harmonic transition-state theory on RPBE//rev-vdW-DF2 gives HCOOH* decomposition to HCOO* and H* on the (111) face of rhodium carrying 1.3 acetylacetonate groups per square nanometer (1.57 nm² cell, acac: acetylacetonate) a log10 of the forward rate coefficient in s⁻¹ at 200 °C of 11.4, a log10 of the forward rate coefficient in s⁻¹ at 300 °C of 11.8, a log10 of the forward rate coefficient in s⁻¹ at 400 °C of 12.1 and a common logarithm of the rate constant of the back reaction in s⁻¹ per site, at 300 °C and unit coverages of 7.9.
harmonic transition-state theory on RPBE//rev-vdW-DF2 predicts that the reaction Cu(cyclo[CCHCHCHCH])* → Cu* + cyclo[CCHCHCHCH]* on Al/Cu-terminated θ-CuAl2(101) has a log10 of the forward rate coefficient in s⁻¹ at 200 °C of 6.1, a log10 of the forward rate coefficient in s⁻¹ at 300 °C of 7.3, a log10 of the forward rate coefficient in s⁻¹ at 400 °C of 8.1 and a common logarithm of the rate constant of the back reaction in s⁻¹ per site, at 300 °C and unit coverages of 6.6.
harmonic transition-state theory on rev-vdW-DF2 gives the reaction N2H4* → NH2NH* + H* on Mo(110) precovered with 2.9 (CH3)3CN per nm² (1.75 nm² cell) (remark: this method missed its lab check on clean surfaces' barriers) a log10 of the forward rate coefficient in s⁻¹ at 200 °C of 9.7, a log10 of the forward rate coefficient in s⁻¹ at 300 °C of 10.3, a log10 of the forward rate coefficient in s⁻¹ at 400 °C of 10.7 and a common logarithm of the rate constant of the back reaction in s⁻¹ per site, at 300 °C and unit coverages of -3.6.
harmonic transition-state theory on r2SCAN+rVV10//rev-vdW-DF2 gives the reaction Ru(C6H6)(tmm)* → Ru(cyclo[CCHCHCHCHCH])(tmm)* + H* on Ru(0001) precovered with 10.1 H per nm² (1.59 nm² cell, tmm: trimethylenemethane) (remark: the same calculation in rev-vdW-DF2 missed its lab check on clean surfaces' barriers; the barrier may be too high, as the path starts above the reactants' lowest state; the search may have missed a lower arrangement of the layer; may be too fast, as any rise to the separated fragments isn't counted) a log10 of the forward rate coefficient in s⁻¹ at 200 °C of 5.5, a log10 of the forward rate coefficient in s⁻¹ at 300 °C of 6.8 and a log10 of the forward rate coefficient in s⁻¹ at 400 °C of 7.7.
harmonic transition-state theory on optB88-vdW//rev-vdW-DF2 predicts that CCHNH2* → CCHNH* + H* on Co/Si-terminated CoSi2(110) (remark: the same calculation in rev-vdW-DF2 missed its lab check on barriers) has a log10 of the forward rate coefficient in s⁻¹ at 200 °C of 1.6, a log10 of the forward rate coefficient in s⁻¹ at 300 °C of 3.3, a log10 of the forward rate coefficient in s⁻¹ at 400 °C of 4.6 and a common logarithm of the rate constant of the back reaction in s⁻¹ per site, at 300 °C and unit coverages of 2.7.
harmonic transition-state theory on rev-vdW-DF2 predicts that the reaction CH2C(O)CHC(CH2)O* + O* → CH2C(O)CHC(CH)O* + OH* on Ir(100) (remark: this method missed its lab check on barriers) has a log10 of the forward reaction rate per site in s⁻¹ at unit coverages and 200 °C of 2.5, a log10 of the forward reaction rate per site in s⁻¹ at unit coverages and 300 °C of 4.3, a log10 of the forward reaction rate per site in s⁻¹ at unit coverages and 400 °C of 5.6 and a common logarithm of the rate constant of the back reaction in s⁻¹ per site, at 300 °C and unit coverages of 3.3.
harmonic transition-state theory on RPBE//rev-vdW-DF2 predicts that the MoBr4* + H* → MoBr3* + HBr* step on Si-terminated MoSi2(112) (tetragonal phase) at 7.3 nm⁻² H precoverage (slab cell with a surface area of 1.24 nm²) (remark: the surface itself rearranges; the layer rearranges into a higher form than its reference, and a lower one may exist; only an estimate, as no saddle converged; may be too fast, as any rise to the separated fragments isn't counted) has a log10 of the forward reaction rate per site in s⁻¹ at unit coverages and 200 °C of -4.3, a log10 of the forward reaction rate per site in s⁻¹ at unit coverages and 300 °C of -1.1 and a log10 of the forward reaction rate per site in s⁻¹ at unit coverages and 400 °C of 1.2.
harmonic transition-state theory on r2SCAN+rVV10//rev-vdW-DF2 gives the dissociation step *CH2CCH → *CH2C + *CH on the (111) facet of Pt (remark: the same calculation in rev-vdW-DF2 missed its lab check on barriers; the barrier may be far too high, as the top wasn't joined to the reactant; no saddle, as the path falls straight to the products) a log10 of the forward rate coefficient in s⁻¹ at 200 °C of 2.6, a log10 of the forward rate coefficient in s⁻¹ at 300 °C of 4.4, a log10 of the forward rate coefficient in s⁻¹ at 400 °C of 5.7 and a common logarithm of the rate constant of the back reaction in s⁻¹ per site, at 300 °C and unit coverages of -2.7.